DFT results

Ti2CN (I4_1/amd), O trapped at a vacancy of C
functional: r2SCAN+rVV10 on rescaled r2SCAN geometries
remark: not checked against measurements; the lowest interstitial has a host atom off its site, which may take a high barrier to reach; in the undisturbed crystal it would dissolve less, bind to vacancies much more strongly and perhaps move faster; the lone vacancy reconstructs, with one N atom moved from its own site to a site of C
base-10 logarithm of the number of vacancies per host atom needed to bind half of the oxygen atoms at 100 °C: -77.6
base-10 logarithm of the number of vacancies per host atom needed to bind half of the oxygen atoms at 400 °C: -42.9
base-10 logarithm of the number of vacancies per host atom needed to bind half of the oxygen atoms at 800 °C: -26.8